Computed values

Calculations on the Si-O hydrolysis step in acidic wet etching of low-k OSG (modeled by the Si(CH3)(OH)2-OSiH3 cluster) with aqueous H3O⁺ (cluster-continuum, 1 added explicit waters, etchant at 1 M, addition–elimination via an adduct) with ωB97M-V/SMD//B3LYP-D4 (remark: this method missed its lab check; with so few waters the barrier may be far off) yield a Gibbs energy barrier at 25 °C (largest rise from the reactants or any minimum reached first) of 77.6 kJ/mol, a log10 of the Eyring rate per bond in s⁻¹ (25 °C, 1 mol/L of etchant) of -0.8 and a log10 of the second-order Eyring rate constant per bond in L mol⁻¹ s⁻¹ (25 °C, dilute limit) of -0.8.
Calculations on an O atom (bonded to 1 Ga and 2 Zn; 2.92 Å from the defect) at an O vacancy with one H 3.5 Å away (charge -1; as H on metal; the missing O was bonded to 1 In and 2 Ga; the metals nearest to the vacant site are In at 1.5 Å, Ga at 1.7 Å, In at 2.6 Å, Ga at 2.9 Å and Ga at 3.2 Å) in amorphous In-Ga-Zn oxide (In:Ga:Zn = 1:2:1) with r2SCAN (remark: not checked against measurements; a learned potential made the glass; metals trap two of the electrons, and in HSE06 such forms are almost never as stable as charge +1; without the cell's charged background, about 0.2 eV higher per unit of positive charge; with the core hole its sign may differ) yield an initial-state O 1s binding-energy shift (relative to its element's mean in the defect-free film) of -0.27 eV and an initial-state O 1s binding-energy shift (relative to the same atom without the defect) of -0.03 eV.
With RPBE//rev-vdW-DF2, we obtain for SiCl2I2 adsorbed on Si-terminated Mo5Si3(110) (remark: the same calculation in rev-vdW-DF2 missed its lab check) an adsorption energy (negative if bound) of 0.39 eV and a formation energy (against HCl(g), SiH4(g), HI(g) and H2(g)) of -2.11 eV.
With r2SCAN, we obtain for a B dopant on a Si site next to an O vacancy in disilicon dinitride oxide in Cmc2_1, orthorhombic (ground-state configuration in each charge state) (remark: not checked against measurements) a lowest principal value of the elastic dipole (positive if it expands the crystal) (charge +1, Fermi level at the valence band top) of -6.1 eV, a middle principal value of the elastic dipole (positive if it expands the crystal) (charge +1, Fermi level at the valence band top) of -3.7 eV and a highest principal value of the elastic dipole (positive if it expands the crystal) (charge +1, Fermi level at the valence band top) of -0.4 eV.
Calculations on an O atom (bonded to 3 In and 1 Zn; 3.03 Å from the defect) at an O vacancy holding one H (charge +1; as H on metal; the missing O was bonded to 3 In; nearest metals In at 1.9 Å, In at 2.0 Å, In at 2.1 Å, In at 3.6 Å and In at 3.7 Å) in amorphous indium-zinc oxide (5:1 In:Zn) with r2SCAN (remark: such values missed their lab check; a learned potential made the glass) yield a quadrupole coupling C_Q of ¹⁷O of 1.30 MHz and a field-gradient asymmetry η of 0.26.
With LAK on r²SCAN geometries, we obtain for an O atom (bonded to 2 In and 3 Zn; 3.89 Å from the defect) at interstitial H (charge +1; as a hydroxyl; nearest metals Zn at 2.3 Å, Zn at 2.4 Å, Zn at 2.5 Å, Zn at 2.6 Å and Zn at 3.1 Å) in amorphous In-Zn oxide (In:Zn = 1:5) (remark: such values missed their lab check; a learned potential made the glass) a quadrupole coupling C_Q of ¹⁷O of -0.98 MHz.
Calculations on an In atom (with a share of the trapped electrons; neighbours O at 2.23, 2.29, 2.30 and 2.39 Å; nearest metal In at 3.07 Å; 1.78 Å from the defect) at an O vacancy with one H 2.2 Å away (charge -1; as H on metal; the missing O was bonded to 4 In; the metals nearest to the vacant site are In at 1.8 Å, In at 2.0 Å, In at 2.4 Å, In at 2.6 Å and In at 3.7 Å) in amorphous In-Ga-Zn-O (In:Ga:Zn = 3:1:1) with HSE06 on r²SCAN geometries (remark: such values missed their lab check, which had only other elements; a learned potential made the glass; it may ionize in a larger cell; metals trap two of the electrons, and in HSE06 such forms are almost never as stable as charge +1) yield a quadrupole coupling C_Q of ¹¹⁵In of 247 MHz and a field-gradient asymmetry η of 0.21.
Calculations on an In atom (bonded to 5 O and 1 H; to 5 O without the defect; 1.88 Å from the defect) at an O vacancy holding two H (charge 0; as two H on metals; the missing O was bonded to 1 In and 2 Ga; nearest metals Ga at 2.0 Å, Ga at 2.1 Å, In at 2.4 Å, In at 2.9 Å and Ga at 3.6 Å) in amorphous indium-gallium oxide (2:1 In:Ga) with r2SCAN (remark: not checked against measurements; a learned potential made the glass; with the core hole its sign may differ) yield an initial-state In 1s binding-energy shift (relative to its element's mean in the defect-free film) of 0.32 eV and an initial-state In 1s binding-energy shift (relative to the same atom without the defect) of -0.12 eV.
Calculations on the bound Cl–vacancy pair, with the vacancy on the Al site, in Ti2AlC in P6_3/mmc, hexagonal (Cl coordination: 6 Ti + 6 Al) with PBEsol on rescaled r²SCAN geometries (remark: not checked against measurements) yield a binding energy of interstitial Cl to the vacancy (positive if they attract, without zero-point energy) of 3.59 eV and a binding energy of interstitial Cl to the vacancy (positive if they attract, with zero-point energy from r2SCAN) of 3.61 eV.
Calculations on the etch step (*Ge)3Ge(NH2) + H2O(g) → (*Ge)2Ge(NH2)(OH) + *GeH (H2O breaking the Ge-Ge back bond) on Ge(111), with one H on each top Ge atom (1.25 nm² cell) with rev-vdW-DF2//r²SCAN+rVV10 (remark: r2SCAN+rVV10 missed its lab check on barriers) yield an activation barrier (from the adsorbed state) of 2.09 eV, a transition-state energy (relative to the separated reactants) of 1.77 eV and a reverse barrier of 0.98 eV.
Calculations on Al(CH3)2I/D0_23-ZrAl3(110) (Al-terminated) with detailed balance with unit sticking on rev-vdW-DF2 (remark: this method missed its lab check on binding energies; some starts fell apart, so it may be short-lived) yield a log10 of the desorption rate constant in s⁻¹ (200 °C) of 3.1, a log10 of the desorption rate constant in s⁻¹ (300 °C) of 5.6 and a log10 of the desorption rate constant in s⁻¹ (400 °C) of 7.4.
With HSE06 + one-dimensional multiphonon theory, we obtain for an Ag dopant on a Si site in alpha-quartz silica in P3_221, trigonal (total magnetic moment 2 μB for q = +1 and 1 μB for q = 0) (remark: the same atoms are lower as another defect; a real capture probably passes through an excited state; other routes probably dominate; such values missed their lab check badly, and real capture can be far faster) a direct multiphonon capture cross-section at 300 K (hole capture at charge 0) of 2.3e-17 cm², a direct multiphonon capture cross-section at 150 K (hole capture at charge 0) of 3.3e-17 cm², a direct multiphonon capture cross-section at 450 K (hole capture at charge 0) of 1.9e-17 cm², a direct multiphonon capture coefficient at 300 K (hole capture at charge 0) of 1.3e-10 cm³/s and an activation energy of the capture cross-section near 300 K (hole capture at charge 0) of -0.01 eV.
Calculations on a Ga atom (bonded to 4 O; 2.70 Å from the defect) at an O vacancy (charge +2; the missing O was bonded to 1 Ga and 2 Zn; nearest metals Zn at 2.0 Å, Zn at 2.7 Å, Ga at 2.7 Å, Zn at 2.8 Å and Zn at 3.0 Å) in amorphous gallium-zinc oxide (1:5 Ga:Zn) with r2SCAN (remark: such values missed their lab check; a learned potential made the glass; includes a lasting rearrangement of the glass) yield a quadrupole coupling C_Q of ⁷¹Ga of 26.4 MHz and a field-gradient asymmetry η of 0.47.
With ωB97M-V/SMD//B3LYP-D4 with 12 explicit outer waters and a learned potential's vibrations, we obtain for the aqueous conversion of [Mg(C2O4)(OH)(H2O)3]⁻ (octahedral, singlet, ligand bound by 2 carboxyl O) to [Mg(C2O4)(OH)(H2O)2]⁻ (trigonal bipyramidal, singlet, ligand bound by 2 carboxyl O) (balanced by liquid water; ligand, in any protonation state: oxalate) (remark: not checked against measurements; unsure by about 10 kJ/mol) a standard Gibbs energy change at 25 °C of 30.0 kJ/mol.
With rev-vdW-DF2, we obtain for the reaction Al(CH3CH(CH2)CH3)3I* + Cu* → Al(CH3CH(CH2)CH3)2I* + Cu(CH3CH(CH2)CH3)* on Al/Cu-terminated θ-CuAl2(101) (remark: this method puts whole depositions too far uphill; a bond is so stretched that an adsorbate may be little more than its pieces) a reaction energy (each species adsorbed separately) of -0.31 eV.
With DLPNO-CCSD(T)/CBS//B3LYP-D4 plus ωB97M-V/SMD solvation, we obtain for SiF3-H Si-H oxidation by H2O2 with HF, aqueous (3 more explicit waters, c(etchant) = 1 mol/L, etchant preassembled, oxidation in multiple steps) (remark: this method missed its lab check; the change with temperature is unreliable) a log10 of the Eyring rate per bond in s⁻¹ (80 °C, 1 mol/L of preassociated etchant) of -0.5.
With PBEsol, we obtain for wurtzite ZnS with Ca on 33.3% of the cation sites (stress-free, one quasi-random Zn32Ca16S48 cell, uniform polarization reversal through the layered hexagonal structure) (remark: not checked against measurements) a switching barrier of 143.2 meV per formula unit, an energy of the reversed state relative to the start, with the dopants left in place of 2.2 meV per formula unit and a spontaneous polarization (half the charge switched along c) of 50.7 μC/cm².
With r2SCAN, we obtain for an O atom (bonded to 4 In; 2.95 Å from the defect) at an O vacancy (charge 0; the missing O was bonded to 3 In and 1 Zn; nearest metals In at 1.2 Å, In at 2.2 Å, In at 2.4 Å, Zn at 2.6 Å and In at 3.6 Å) in amorphous indium-zinc oxide (2:1 In:Zn) (remark: such values missed their lab check; a learned potential made the glass; it may ionize in a larger cell) a quadrupole coupling C_Q of ¹⁷O of 1.28 MHz and a field-gradient asymmetry η of 0.44.
Calculations on vacancy-assisted Pt migration in rhenium in P6_3/mmc, hexagonal (replacing rhenium, with a rhenium-site vacancy as its partner) with PBEsol on r²SCAN geometries (remark: the same calculation in r2SCAN missed its lab check on differences between solutes) yield an activation energy of diffusion with equilibrium vacancies of 5.70 eV and an activation energy of diffusion at a fixed vacancy concentration of 2.20 eV.
Calculations on an O atom (bonded to 2 In and 1 Zn; 2.82 Å from the defect) at interstitial H (charge -1; as a hydroxyl; nearest metals In at 2.6 Å, Zn at 2.6 Å, Zn at 2.6 Å, In at 2.7 Å and In at 2.8 Å) in amorphous In-Ga-Zn-O (In:Ga:Zn = 2:1:2) with LAK on r²SCAN geometries (remark: such values missed their lab check; a learned potential made the glass; it may ionize in a larger cell; metals trap two of the electrons, and in HSE06 such forms are almost never as stable as charge +1) yield a quadrupole coupling C_Q of ¹⁷O of 4.76 MHz.
With HISS, we obtain for a Ga dangling bond (backed by three N) near the interface of SiO2 on the polar faces of Al0.25Ga0.75N (0.6 Å into the Al0.25Ga0.75N from interface 1, the metal face, (0001), of Al0.25Ga0.75N against SiO2, total charge 0, reaction: among the atoms of Ga-H + HF, a step that breaks Ga-H and F-H and forms Al-F and H-H) (remark: one path at one site in one model; an end point may not be fully relaxed; not checked against measurements) an energy of the final state relative to the neutral passivated site alone and HF in the gas of -1.12 eV.
Calculations on rocksalt-structured AlN with 8.33% of its cation sites taken by Li and 16.7% by Si (unstressed, disorder represented by a single Al36Si8Li4N48 quasirandom cell) with LDA (remark: not checked against measurements) yield a lattice constant a of 3.991 Å.
Calculations on the aqueous cleavage of the Si-O bond of SiF3-OSi(OH)3 (a cluster model of SiO2) by OH⁻ (4 further explicit waters, etchant at 1 mol/L, associative path) with LC-ωPBE-D3(BJ)/SMD//B3LYP-D4 (remark: this method missed its lab check) yield a Gibbs energy of the reactant complex relative to the separated reactants (25 °C) of -29.3 kJ/mol, a Gibbs energy of the first intermediate relative to the separated reactants (adduct, 25 °C) of -32.0 kJ/mol, a Gibbs energy of the second transition state relative to the separated reactants (2 H transfers, 25 °C) of -33.8 kJ/mol, a Gibbs energy of the second intermediate relative to the separated reactants (adduct, 25 °C) of -87.0 kJ/mol, a Gibbs energy of the third transition state relative to the separated reactants (Si-O forms, 25 °C) of -50.8 kJ/mol and a Gibbs energy of the third intermediate relative to the separated reactants (adduct, 25 °C) of -59.6 kJ/mol.
With HSE06 on r²SCAN geometries, we obtain for an O atom (bonded to 3 Ga; 2.72 Å from the defect) at an O vacancy holding one H (charge +1; as H on metal; the missing O was bonded to 3 Ga; nearest metals Ga at 1.8 Å, Ga at 1.9 Å, Ga at 2.2 Å, Ga at 3.6 Å and Ga at 3.8 Å) in amorphous In-Ga oxide (In:Ga = 1:5) (remark: such values missed their lab check; a learned potential made the glass) a quadrupole coupling C_Q of ¹⁷O of 4.92 MHz.